{"compound": "amorphous Sc2O3", "system": "reaction Sc-O + HF → Sc-F + H-O of one molecule with one Sc-O bond, at one 2.18 Å bond picked for a low transition state, with the attacked Sc bonded to 7 O, and the leaving O to 4 Sc at angles of 98°, 104° and 143° to the bond, before the molecule comes", "method": "r2SCAN+rVV10", "remark": "a learned potential made the glass", "Bader charge of the attacked Sc [e]": 2.09, "Bader charge of the leaving O [e]": -1.37}